{"formula": "Zr4N4Cl3I", "case": "2D form", "xc": "DFT (PBE)", "harmonic average of the effective mass of holes over crystal directions [m_e]": 0.486}